DFT results

Task: estimate the HSE06 on r²SCAN geometries result for an In atom (bonded to 5 O; 3.03 Å from the defect) at interstitial H (charge -1; as H on metal; nearest metals Zn at 1.7 Å, Ga at 1.9 Å, In at 3.0 Å, In at 3.3 Å and Zn at 3.4 Å) in amorphous InGaZnO4 (remark: such values missed their lab check, which had only other elements; a learned potential made the glass; usually not the lowest form at this charge).
Answer: ¹¹⁵In nuclear quadrupole coupling constant (C_Q) 222 MHz